Computed values

At the r2SCAN+rVV10 level, SrGaAsO (P6$_{3}$mc) shows a net magnetic moment of 0.0 μB/atom.
At the DFT (r2SCAN) level, Al$_{2}$Te$_{2}$Se (Imm2) shows an electronic permittivity by r2SCAN of 6.44.
According to r2SCAN+rVV10, FeB-type hafnium monosilicide has a shear modulus of 106 GPa and a Young's modulus of 261 GPa.
According to DFT (r2SCAN), intermetallic Ca$_{2}$Pt$_{2}$Pb (Fdd2) has a net magnetic moment of 0.0 μB/atom.